Relaxed structures from a DFT study of these cases:
- an O vacancy with added NH near the interface of amorphous HfO2 on amorphous InGaZn4O7
- an O vacancy near the interface of amorphous HfO2 on amorphous InGaZn4O7

They can include metastable forms and reference structures, such as a clean host or a free molecule. Learned potentials proposed many of the starting structures, and made any amorphous part.

A periodic cell (Ga11HHf40In11NO156Zn44, charge +5, net moment 1 μB), relaxed in r2SCAN:
264
Lattice="11 0 0 0 11 0 0 0 26.5684" pbc="T T T"
O 4.397 8.67 0.223
O 10.911 7.213 0.61
O 2.957 6.54 0.7
In 1.496 2.597 0.883
O 9.725 9.598 0.855
O 6.748 9.062 1.001
Zn 7.311 7.202 1.148
Zn 0.209 10.84 1.068
O 6.182 5.609 1.297
O 5.189 0.104 1.537
Zn 5.882 1.922 1.537
Zn 2.858 8.418 1.517
O 1.341 4.544 1.553
O 1.862 10.009 1.614
In 7.996 10.593 1.604
O 10.878 1.642 1.997
Zn 4.415 5.992 1.99
Zn 3.34 0.132 2.157
O 7.802 1.542 2.229
Zn 10.109 7.998 2.213
O 2.639 1.921 2.5
Zn 5.544 9.233 2.605
Ga 9.31 2.427 2.736
O 5.388 3.37 2.679
O 8.902 4.19 2.694
Zn 6.943 4.471 2.703
O 8.381 7.311 2.837
O 4.304 7.814 2.872
Zn 1.452 5.186 3.337
O 7.068 10.046 3.641
Zn 0.979 1.864 3.723
O 3.437 5.463 3.676
O 0.069 6.483 3.684
In 3.702 3.263 3.803
O 10.288 9.171 3.886
O 4.038 10.501 3.949
In 9.032 5.745 4.171
Zn 5.767 0.253 4.464
O 9.944 1.864 4.467
O 1.693 3.524 4.523
Ga 3.738 7.118 4.539
Zn 8.181 8.705 4.504
O 2.205 8.28 4.638
Zn 10.165 10.938 4.639
O 7.08 4.916 4.665
Ga 0.393 7.938 4.748
O 4.992 2.03 5.037
O 1.282 0.299 5.065
Ga 2.735 10.025 5.086
Zn 6.33 3.357 5.365
O 8.243 7.203 5.747
O 5.039 7.36 5.797
O 9.991 4.916 5.918
Zn 9.546 3.019 6.048
Zn 0.969 4.58 6.048
O 8.906 10.344 6.012
Zn 6.5 6.114 6.174
O 2.293 5.904 6.514
O 0.014 7.871 6.545
O 5.988 10.888 6.503
Ga 1.156 1.272 6.664
O 7.767 2.367 6.676
Zn 4.647 1.431 6.822
Zn 5.361 8.987 6.795
O 3.342 9.572 6.778
Ga 7.74 0.461 6.863
O 5.345 4.32 6.914
O 0.344 2.858 7.015
Zn 10.076 9.457 7.3
O 2.835 1.185 7.425
In 9.389 6.482 7.387
Zn 1.809 7.492 7.404
Zn 3.725 5.135 7.543
O 0.236 0.014 7.716
O 7.47 5.529 8.084
In 6.754 3.492 8.299
Ga 2.623 10.357 8.329
O 6.374 8.446 8.433
O 7.912 0.175 8.666
O 5.235 1.988 8.655
Zn 0.51 3.748 8.833
O 10.595 5.465 8.787
O 9.524 8.3 8.834
O 1.807 8.713 8.848
O 2.498 4.042 9.034
O 4.192 6.458 9.028
Zn 5.855 0.168 9.115
Zn 3.182 2.221 9.221
Ga 0.134 0.713 9.446
O 4.184 10.174 9.443
Zn 4.591 8.31 9.463
O 1.932 0.506 9.737
In 6.43 6.318 9.745
In 7.842 9.271 9.754
O 10.525 2.353 9.863
In 0.248 8.818 10.219
O 7.415 3.014 10.291
Zn 8.358 1.277 10.424
Ga 10.134 5.878 10.498
O 10.078 10.598 10.465
In 3.22 5.383 10.569
O 5.263 4.633 10.766
O 6.664 0.255 10.892
O 8.284 6.103 10.907
Zn 5.69 2.186 11
O 5.834 7.911 10.968
O 3.733 1.827 11.109
O 0.29 7.07 11.272
In 3.311 10.743 11.332
Zn 8.314 4.158 11.604
O 10.328 4.426 11.657
H 5.344 4.529 11.75
Zn 10.708 2.52 11.843
O 8.27 9.143 11.813
O 1.544 9.677 11.779
O 2.149 4.523 12.169
O 3.544 6.852 12.218
Zn 2.542 2.642 12.363
Zn 9.503 10.603 12.385
O 9.086 1.555 12.509
Zn 8.274 7.333 12.522
Zn 1.978 8.005 12.614
Zn 6.694 10.184 12.621
Ga 5.024 7.882 12.708
O 4.688 9.789 12.682
O 0.96 1.591 13.023
O 5.426 1.624 12.964
Zn 0.405 5.37 13.054
N 6.545 1.059 13.42
O 4.998 4.206 13.44
O 8.139 4.089 13.518
O 6.556 7.075 13.483
Zn 3.353 5.294 13.554
Zn 1.06 10.623 13.748
O 9.518 6.553 13.816
Zn 6.532 5.148 13.943
O 1.235 6.892 14.013
O 10.191 9.888 14.056
Ga 8.676 2.43 14.226
O 2.892 2.687 14.346
O 2.374 9.3 14.297
O 10.787 3.934 14.541
Zn 10.634 8.005 14.462
O 7.202 9.639 14.526
O 6.906 1.727 14.55
Zn 4.157 10.049 14.694
Hf 4.793 2.61 14.773
O 4.573 8.038 14.797
Hf 1.017 2.385 15.063
Hf 9.283 5.164 15.291
O 3.04 5.639 15.376
O 9.668 1.405 15.464
Hf 6.626 7.835 15.532
O 1.242 0.488 15.61
O 7.308 5.795 15.645
Hf 2.545 7.65 15.596
Hf 8.801 10.286 15.611
O 4.671 0.691 15.716
O 8.345 3.516 16.084
O 8.653 8.228 16.075
O 5.029 3.857 16.272
O 0.665 8.2 16.258
O 1.802 3.312 16.759
O 5.869 9.258 16.896
O 7.606 0.459 16.972
O 2.997 9.233 17.024
Hf 3.285 4.788 17.145
O 9.805 5.901 17.059
O 5.636 6.769 17.104
O 10.077 9.979 17.169
Hf 1.32 10.448 17.303
Hf 5.653 0.205 17.391
Hf 6.606 4.89 17.44
Hf 8.923 2.101 17.483
Hf 10.203 7.843 17.567
O 2.996 6.732 17.662
Hf 4.533 8.139 18.083
O 10.724 1.007 18.169
O 10.279 3.515 18.233
O 2.303 0.902 18.254
O 7.354 3.165 18.362
Hf 1.078 2.46 18.581
O 4.843 4.662 18.568
O 7.71 5.965 18.82
O 8.757 8.598 18.832
O 4.769 10.085 18.902
O 0.543 9.278 18.978
O 5.373 1.63 19.09
O 0.117 6.595 19.148
O 2.284 4.241 19.183
Hf 9.523 5.14 19.248
Hf 9.675 10.393 19.39
O 8.511 1.015 19.451
O 5.555 7.59 19.821
Hf 4.195 3.696 20.174
Hf 7.147 2.237 20.286
Hf 7.633 7.762 20.278
Hf 4.413 0.273 20.422
O 8.677 3.653 20.45
Hf 1.562 5.812 20.357
O 0.556 2.311 20.557
O 2.68 7.627 20.606
O 2.457 10.761 20.699
Hf 1.356 9.156 20.825
O 10.819 4.845 20.949
O 3.395 2.046 21.016
O 5.92 3.671 21.133
O 8.865 6.484 21.073
O 8.564 9.537 21.059
O 10.861 10.632 21.127
O 3.521 5.205 21.329
O 6.199 0.665 21.366
Hf 4.673 7.509 21.675
Hf 10.016 3.019 21.784
O 4.604 9.626 21.785
Hf 1.636 1.222 21.877
O 0.025 8.051 22.079
O 6.67 8.243 22.175
O 1.353 5.979 22.462
O 7.934 2.566 22.566
O 5.844 6.027 22.591
Hf 10.032 6.161 22.706
Hf 9.774 9.819 22.75
Hf 6.278 10.24 22.817
O 1.707 3.273 22.92
O 10.824 1.425 22.958
Hf 6.565 4.184 23.033
O 1.79 9.645 22.956
Hf 2.907 4.742 23.273
O 10.29 4.156 23.381
O 3.582 7.318 23.396
O 8.184 10.844 23.462
O 8.191 5.513 23.619
Hf 1.54 7.715 23.613
O 8.939 8.091 23.626
O 4.62 3.599 23.663
O 2.455 1.057 23.754
Hf 7.042 7.216 24.069
O 5.685 0.714 24.208
O 5.922 8.965 24.546
Hf 0.495 2.571 24.606
O 10.946 6.783 24.623
O 10.792 9.696 24.622
Hf 7.791 1.486 24.659
Hf 4.072 1.985 24.929
O 2.405 5.8 24.927
Hf 1.866 10.502 24.931
O 7.166 3.517 24.966
Zn 9.098 4.182 25.067
O 9.537 2.131 25.168
O 5.592 6.14 25.217
O 2.189 8.521 25.36
Hf 3.936 7.238 25.535
O 2.385 3.042 25.565
Hf 9.846 8.212 25.702
O 3.65 0.111 25.794
O 10.952 4.157 25.888
O 8.114 7.262 25.904
O 0.855 0.94 26.02
O 7.325 0.355 26.245
Hf 5.526 10.241 26.187
Zn 5.92 4.457 26.273
O 5.092 2.687 26.456
Hf 1.074 5.73 26.526

A periodic cell (Ga11HHf40In11NO156Zn44, charge +6), relaxed in r2SCAN:
264
Lattice="11 0 0 0 11 0 0 0 26.5684" pbc="T T T"
O 4.374 8.669 0.146
O 10.871 7.213 0.591
O 2.894 6.575 0.683
In 1.576 2.607 0.771
O 9.713 9.617 0.861
O 6.749 9.066 0.955
Zn 0.203 10.865 1.047
Zn 7.284 7.207 1.145
O 6.15 5.617 1.286
O 5.198 0.094 1.511
Zn 5.904 1.914 1.473
O 1.37 4.525 1.486
Zn 2.843 8.454 1.469
O 1.843 10.033 1.645
In 7.982 10.618 1.572
O 10.934 1.678 1.93
Zn 4.394 6.061 1.925
Zn 3.356 0.143 2.114
O 7.837 1.559 2.224
Zn 10.121 8.048 2.18
O 2.69 1.953 2.419
O 8.963 4.216 2.619
Zn 7.013 4.503 2.632
Zn 5.543 9.289 2.568
Ga 9.362 2.448 2.656
O 5.522 3.315 2.731
O 8.406 7.312 2.798
O 4.316 7.855 2.822
Zn 1.507 5.196 3.259
Zn 1.027 1.89 3.645
O 3.487 5.48 3.624
O 0.135 6.505 3.624
O 7.104 10.06 3.627
In 3.751 3.276 3.729
O 10.304 9.195 3.877
O 4.096 10.538 3.925
In 9.118 5.749 4.107
O 10.01 1.895 4.397
Zn 8.196 8.673 4.395
Zn 5.824 0.288 4.451
O 1.754 3.541 4.467
Ga 3.801 7.136 4.492
O 7.172 4.963 4.615
O 2.267 8.303 4.605
Zn 10.182 10.977 4.584
Ga 0.455 7.965 4.679
O 1.347 0.33 5.021
O 5.026 2.047 5.02
Ga 2.79 10.051 5.043
Zn 6.342 3.404 5.184
O 8.352 7.243 5.687
O 5.117 7.424 5.735
O 10.09 4.934 5.866
Zn 9.641 3.033 5.978
Zn 1.076 4.629 5.984
Zn 6.585 6.18 6.113
O 9.043 10.47 6.09
O 2.404 5.953 6.465
O 0.16 7.897 6.494
O 6.059 10.933 6.512
Ga 1.276 1.312 6.604
O 7.861 2.392 6.63
Zn 4.749 1.524 6.82
O 5.412 4.393 6.789
Zn 5.438 9.034 6.756
O 3.362 9.542 6.752
Ga 7.801 0.515 6.892
O 0.44 2.878 6.966
Zn 10.272 9.494 7.196
In 9.498 6.504 7.304
Zn 2.031 7.654 7.25
O 2.944 1.207 7.393
Zn 3.808 5.169 7.508
O 0.504 10.976 7.727
O 7.527 5.674 8.023
In 6.873 3.63 8.112
Ga 2.707 10.439 8.292
O 6.417 8.445 8.422
O 5.287 2.147 8.643
O 7.893 0.214 8.741
O 9.708 8.307 8.727
Zn 0.599 3.814 8.757
O 10.659 5.51 8.756
O 2.044 8.725 8.871
O 2.588 4.065 9.021
O 4.298 6.461 9.027
Zn 5.91 0.34 9.182
Zn 3.273 2.263 9.243
Ga 0.256 0.757 9.418
Zn 4.584 8.364 9.414
O 4.294 10.274 9.426
In 8.026 9.213 9.533
O 2.066 0.645 9.757
O 10.605 2.393 9.759
In 6.424 6.341 9.75
O 7.618 3.242 10.035
In 0.406 8.849 10.12
Zn 8.397 1.487 10.349
Ga 10.161 5.992 10.429
O 10.204 10.581 10.363
In 3.388 5.331 10.576
Zn 5.727 2.643 10.795
O 5.384 4.62 10.91
O 8.318 6.31 10.856
O 6.58 0.81 10.98
O 5.766 8.009 10.983
O 3.907 1.886 11.275
O 0.235 7.197 11.298
In 3.384 10.826 11.31
Zn 8.283 4.332 11.472
O 10.307 4.524 11.581
Zn 10.79 2.637 11.699
O 8.171 9.288 11.662
O 1.648 9.726 11.724
Zn 6.455 10.207 12.007
O 2.142 4.521 12.11
O 3.541 6.846 12.235
Zn 9.516 10.688 12.218
O 9.165 1.673 12.329
Zn 2.543 2.654 12.344
H 5.13 4.269 12.463
Zn 8.251 7.475 12.507
Zn 1.958 8.01 12.538
Ga 4.976 7.93 12.709
O 4.69 9.868 12.736
O 0.95 1.66 12.95
Zn 0.332 5.375 13.008
O 8.016 4.137 13.348
O 4.957 4.23 13.467
Zn 3.173 5.337 13.548
O 6.538 7.167 13.491
O 6.069 1.616 13.564
Zn 1.12 10.657 13.597
O 7.447 0.031 13.758
O 10.267 9.899 13.843
N 7.208 1.249 13.918
Zn 6.554 5.238 13.902
O 9.424 6.628 13.875
O 1.235 6.846 13.921
Ga 8.879 2.627 14.052
O 2.334 9.264 14.265
O 2.871 2.664 14.351
O 10.646 3.978 14.445
Zn 10.666 8.028 14.381
O 4.551 8.078 14.776
Hf 4.682 2.571 14.915
Zn 4.016 10.093 14.896
Hf 0.908 2.381 15.024
O 9.88 1.524 15.252
Hf 9.215 5.268 15.353
O 2.986 5.603 15.383
O 8.121 8.768 15.39
O 1.299 0.486 15.502
Hf 9.076 10.48 15.482
Hf 2.483 7.599 15.559
Hf 6.423 7.767 15.59
O 7.2 5.787 15.717
O 4.743 0.757 15.84
O 8.306 3.474 15.814
O 0.609 8.021 16.183
O 4.866 3.863 16.324
O 7.6 0.645 16.377
O 1.609 3.33 16.713
O 3.023 9.277 16.861
O 5.852 9.301 16.92
O 10.223 9.931 16.943
O 9.646 6.151 17.062
O 5.491 6.806 17.147
Hf 3.094 4.793 17.21
Hf 1.353 10.4 17.19
Hf 8.67 2.187 17.34
Hf 5.846 0.247 17.572
Hf 6.388 4.97 17.587
O 2.89 6.792 17.618
Hf 10.405 7.901 17.802
O 10.077 3.65 18.114
Hf 4.435 8.217 18.116
O 1.923 0.933 18.22
O 10.175 1.108 18.285
O 7.209 3.191 18.284
Hf 0.765 2.498 18.584
O 4.647 4.724 18.621
O 7.494 0.59 18.831
O 7.567 6.007 18.849
O 0.776 9.151 18.795
O 8.824 8.688 18.893
O 4.675 10.157 18.883
O 2.131 4.145 19.141
O 5.096 1.737 19.165
O 0.11 6.572 19.23
Hf 9.392 5.187 19.325
Hf 9.232 10.704 19.605
O 5.475 7.658 19.802
Hf 4.11 3.473 20.152
Hf 7.092 2.155 20.337
Hf 7.555 7.808 20.286
Hf 4.316 0.217 20.526
O 0.462 2.205 20.544
O 8.506 3.747 20.461
Hf 1.531 5.656 20.495
O 2.605 7.494 20.691
Hf 1.21 9.028 20.735
O 2.375 10.606 20.673
O 8.867 1.252 20.818
O 10.711 4.767 20.958
O 8.832 6.537 21.03
O 10.731 10.436 21.02
O 3.264 1.922 21.11
O 5.821 3.603 21.111
O 8.168 9.662 21.168
O 6.094 0.692 21.414
O 3.302 4.894 21.401
Hf 9.831 2.851 21.717
Hf 4.602 7.501 21.709
O 4.642 9.599 21.8
Hf 1.522 1.053 21.897
O 10.947 7.941 22.074
O 6.621 8.099 22.169
O 1.261 5.847 22.548
O 5.652 5.984 22.576
O 7.754 2.636 22.676
Hf 9.963 6.052 22.689
Hf 6.483 10.144 22.687
O 1.457 3.087 22.863
O 1.5 9.677 22.924
Hf 9.846 9.923 22.882
O 10.735 1.174 23.018
Hf 6.431 4.189 23.035
O 10.115 4.029 23.374
Hf 2.712 4.476 23.375
O 3.514 7.48 23.406
O 8.104 5.552 23.526
O 8.219 10.925 23.524
O 4.535 3.526 23.647
Hf 1.464 7.67 23.58
O 2.56 0.921 23.665
O 8.852 8.236 23.699
Hf 7.004 7.205 24.116
O 5.671 0.695 24.217
O 6.013 9.015 24.489
Hf 0.31 2.541 24.588
O 10.85 6.773 24.593
Hf 7.674 1.538 24.657
O 10.72 9.762 24.734
Hf 4.072 1.886 24.877
O 2.343 5.815 24.892
Hf 1.826 10.496 24.911
O 7.085 3.601 25.017
Zn 9 4.196 25.094
O 9.429 2.126 25.246
O 5.523 6.158 25.211
O 2.318 3.09 25.328
O 2.077 8.518 25.334
Hf 3.856 7.235 25.494
Hf 9.777 8.211 25.702
O 3.599 0.087 25.828
O 10.888 4.174 25.859
O 8.089 7.169 25.913
O 0.866 0.975 25.991
Hf 5.519 10.238 26.12
O 7.251 0.419 26.279
Zn 5.822 4.458 26.287
O 4.961 2.694 26.467
Hf 1.016 5.738 26.493

A periodic cell (Ga11HHf40In11NO156Zn44, charge +4), relaxed in r2SCAN:
264
Lattice="11 0 0 0 11 0 0 0 26.5684" pbc="T T T"
O 4.376 8.663 0.147
O 10.894 7.196 0.587
O 2.908 6.549 0.673
In 1.521 2.58 0.79
O 9.699 9.588 0.841
O 6.754 9.044 0.926
Zn 0.184 10.839 1.019
Zn 7.294 7.186 1.131
O 6.15 5.612 1.288
Zn 2.825 8.433 1.441
O 5.184 0.067 1.521
Zn 5.898 1.885 1.454
O 1.365 4.514 1.49
O 1.821 10.007 1.624
In 7.979 10.584 1.586
O 10.882 1.646 1.936
Zn 4.387 6.024 1.925
Zn 3.333 0.116 2.099
Zn 10.103 8.007 2.172
O 7.791 1.518 2.284
O 2.643 1.914 2.424
Zn 5.535 9.23 2.528
O 5.434 3.332 2.629
O 8.919 4.182 2.637
Zn 6.965 4.464 2.64
Ga 9.32 2.416 2.687
O 8.384 7.299 2.8
O 4.279 7.834 2.802
Zn 1.452 5.182 3.262
O 3.438 5.466 3.611
O 0.079 6.476 3.638
O 7.07 10.013 3.591
Zn 0.988 1.864 3.651
In 3.704 3.271 3.695
O 10.276 9.168 3.853
O 4.043 10.515 3.914
In 9.053 5.733 4.119
Zn 5.791 0.305 4.333
O 9.975 1.863 4.417
Zn 8.187 8.684 4.446
O 1.705 3.527 4.45
Ga 3.741 7.123 4.466
O 7.105 4.934 4.608
O 2.202 8.275 4.578
Zn 10.171 10.938 4.606
Ga 0.392 7.937 4.696
O 4.979 2.057 4.944
O 1.282 0.298 5.006
Ga 2.727 10.025 5.018
Zn 6.314 3.374 5.227
O 8.281 7.198 5.691
O 5.065 7.391 5.689
O 10.023 4.912 5.87
Zn 9.588 3.012 5.993
Zn 1.007 4.595 5.975
O 8.961 10.353 6.023
Zn 6.517 6.146 6.126
O 6.026 10.963 6.357
O 2.33 5.914 6.471
O 0.057 7.875 6.502
Ga 1.201 1.27 6.606
O 7.816 2.349 6.61
Zn 5.392 9.083 6.558
Zn 4.674 1.457 6.727
O 3.323 9.518 6.708
Ga 7.761 0.446 6.846
O 5.369 4.356 6.795
O 0.397 2.861 6.948
O 2.883 1.156 7.343
In 9.419 6.482 7.33
Zn 1.896 7.57 7.29
Zn 10.143 9.456 7.289
Zn 3.748 5.118 7.495
O 0.337 10.994 7.689
O 7.476 5.583 8.023
In 6.792 3.507 8.134
O 6.406 8.665 8.166
Ga 2.688 10.374 8.268
O 5.252 2.03 8.533
O 7.927 0.162 8.675
O 10.608 5.455 8.74
Zn 0.567 3.766 8.752
O 9.582 8.254 8.795
O 1.883 8.724 8.81
O 2.552 4.027 9.004
O 4.3 6.387 8.989
Zn 5.879 0.234 9.097
Zn 3.296 2.231 9.215
Zn 4.736 8.272 9.158
Ga 0.227 0.706 9.412
O 4.255 10.154 9.368
In 7.845 9.128 9.618
O 2.045 0.583 9.689
O 10.581 2.351 9.755
In 6.441 6.016 9.818
O 7.58 3.244 10.087
Zn 8.373 1.443 10.23
In 0.383 8.805 10.225
Ga 10.141 5.937 10.425
O 10.215 10.542 10.398
In 3.334 5.326 10.551
O 6.02 7.881 10.664
O 6.58 0.708 10.837
O 5.305 4.518 10.882
O 8.321 6.216 10.924
Zn 5.77 2.523 11.06
O 3.844 1.872 11.192
In 3.406 10.801 11.243
O 0.25 7.091 11.29
Zn 8.375 4.26 11.54
O 10.368 4.494 11.611
Zn 10.794 2.609 11.697
O 8.103 9.319 11.732
O 1.657 9.758 11.753
O 3.638 6.936 12.137
O 9.101 1.65 12.213
O 2.201 4.58 12.162
Zn 9.473 10.671 12.219
Ga 5.168 7.961 12.314
Zn 6.557 10.558 12.347
Zn 2.619 2.692 12.4
H 5.098 4.311 12.497
Zn 8.275 7.523 12.538
O 4.772 9.765 12.492
Zn 2.244 8.232 12.719
O 0.947 1.737 12.969
Zn 0.428 5.536 12.967
O 5.857 1.895 13.147
O 6.465 7.243 13.417
O 8.156 4.21 13.474
O 4.955 4.367 13.487
Zn 3.278 5.47 13.546
Zn 1.094 10.794 13.66
O 9.51 6.745 13.828
Ga 8.56 2.429 13.853
Zn 6.563 5.287 13.902
O 1.326 7.036 13.937
O 10.248 10.028 13.879
O 7.208 0.22 14.061
N 6.838 1.622 14.153
O 2.961 2.567 14.359
Zn 10.706 8.165 14.4
O 2.36 9.485 14.373
O 10.904 4.247 14.568
Hf 4.856 2.442 14.895
Hf 0.984 2.544 15.002
O 4.441 8.15 15.004
O 9.667 1.795 15.225
Hf 9.29 5.313 15.261
O 8.046 8.839 15.267
Zn 3.959 10.141 15.262
O 2.98 5.642 15.383
Hf 8.892 10.57 15.446
O 1.062 0.641 15.596
O 7.246 5.972 15.585
Hf 2.503 7.634 15.645
Hf 6.361 7.829 15.563
O 4.736 0.76 16.011
O 5.02 3.912 16.198
O 8.157 3.865 16.199
O 0.634 8.227 16.236
O 7.635 0.717 16.597
O 1.759 3.334 16.745
O 10.04 9.968 16.947
O 9.727 6.236 16.955
O 2.963 9.316 17.015
O 5.889 9.306 16.994
Hf 3.251 4.776 17.163
O 5.583 6.764 17.172
Hf 1.224 10.428 17.183
Hf 8.756 2.298 17.297
Hf 6.583 4.897 17.413
O 2.953 6.772 17.639
Hf 5.903 0.249 17.711
Hf 10.34 7.947 17.775
O 10.194 3.7 18.138
Hf 4.5 8.188 18.132
O 1.941 0.901 18.243
O 10.229 1.153 18.283
O 7.256 3.052 18.394
O 4.793 4.602 18.548
Hf 0.866 2.512 18.572
O 7.663 5.963 18.798
O 8.78 8.678 18.904
O 0.555 9.317 18.869
O 4.717 10.1 18.98
O 7.471 0.368 19.051
O 2.228 4.167 19.144
O 5.131 1.689 19.21
O 0.138 6.632 19.214
Hf 9.45 5.186 19.338
Hf 9.328 10.683 19.562
O 5.517 7.599 19.822
Hf 4.195 3.482 20.118
Hf 7.587 7.791 20.293
Hf 7.165 2.101 20.363
Hf 1.587 5.696 20.426
O 0.532 2.252 20.547
O 8.558 3.761 20.5
Hf 4.346 0.203 20.574
O 2.64 7.539 20.642
Hf 1.222 9.05 20.739
O 2.401 10.617 20.684
O 8.962 1.249 20.808
O 10.783 4.795 20.955
O 8.861 6.524 21.041
O 3.301 1.945 21.105
O 5.879 3.57 21.132
O 10.797 10.491 21.097
O 8.294 9.608 21.238
O 3.408 4.983 21.351
O 6.113 0.679 21.488
Hf 9.891 2.853 21.708
Hf 4.63 7.476 21.705
O 4.655 9.569 21.845
Hf 1.557 1.078 21.877
O 10.959 7.966 22.084
O 6.64 8.094 22.174
O 1.322 5.888 22.498
O 5.708 5.971 22.609
O 7.808 2.605 22.699
Hf 10.015 6.041 22.672
Hf 6.495 10.127 22.727
Hf 9.818 9.902 22.848
O 1.566 3.135 22.892
O 1.616 9.633 22.928
O 10.787 1.23 23.021
Hf 6.482 4.16 23.03
Hf 2.804 4.551 23.299
O 10.188 4.032 23.369
O 3.536 7.408 23.404
O 8.155 5.524 23.53
Hf 1.487 7.676 23.58
O 8.231 10.908 23.57
O 2.555 0.927 23.671
O 4.573 3.521 23.654
O 8.86 8.205 23.712
Hf 7.026 7.17 24.106
O 5.684 0.656 24.252
O 6.024 8.977 24.511
Hf 0.369 2.55 24.58
O 10.881 6.746 24.586
Hf 7.704 1.537 24.681
O 10.759 9.71 24.697
Hf 4.065 1.889 24.877
O 2.373 5.774 24.89
Hf 1.839 10.477 24.9
O 7.118 3.595 25.024
Zn 9.036 4.193 25.073
O 9.464 2.123 25.236
O 5.545 6.142 25.228
O 2.108 8.496 25.341
O 2.333 3.032 25.415
Hf 3.879 7.217 25.496
Hf 9.795 8.184 25.686
O 3.603 0.077 25.827
O 10.902 4.159 25.872
O 8.117 7.123 25.913
O 0.849 0.935 25.985
Hf 5.526 10.235 26.112
O 7.255 0.432 26.315
Zn 5.842 4.444 26.288
O 5.006 2.671 26.439
Hf 1.038 5.718 26.481
